First-principles data

Calculations on TiRuAl2Si2 [F222] with DFT (r2SCAN) yield a ΔHf of -0.48 eV/atom.
With r2SCAN+U, we obtain for Cu2MoO4 [C2/c] a ΔHf of -1.32 eV/atom.
Calculations on Ti4P3S [P-6m2] with DFT-PBEsol yield a ΔHf of -1.30 eV/atom.
With hybrid DFT (HSE06), we obtain for ScNb3O6 [P63/mcm] a ΔHf of -2.84 eV/atom.
With hybrid DFT (HSE06), we obtain for GaAl4P5 [Cmc21] a ΔHf of -0.69 eV/atom.
With DFT-PBEsol, we obtain for HoScHg [Pnma] a ΔHf of -0.45 eV/atom.
Calculations on TiTaWRe [F-43m] with DFT (r2SCAN) yield a ΔHf of -0.24 eV/atom.
Calculations on Li2PdH4 [I4/mmm] with r2SCAN+rVV10 yield a ΔHf of -0.34 eV/atom.
Calculations on Na5Al(PO4)2F2 [P-3] with DFT (r2SCAN) yield a ΔHf of -2.72 eV/atom.
With DFT (r2SCAN), we obtain for ScNbN2 [R-3m] a ΔHf of -1.74 eV/atom.
With r2SCAN+U, we obtain for W5TeO18 [P-3] a ΔHf of -1.98 eV/atom.
With DFT (r2SCAN), we obtain for Pb4Cu2Se3S2 [P-3m1] a ΔHf of -0.49 eV/atom.
Calculations on HfW2O8 [Cmmm] with r2SCAN+rVV10 yield a ΔHf of -2.44 eV/atom.
Calculations on PtRhSe2 [R3m] with rev-vdW-DF2 yield a ΔHf of -0.19 eV/atom.
Calculations on La6Ni6P16S [R3m] with DFT (r2SCAN) yield a ΔHf of -1.02 eV/atom.
Calculations on Ti2Ge [I4/mmm] with DFT-PBEsol yield a ΔHf of -0.65 eV/atom.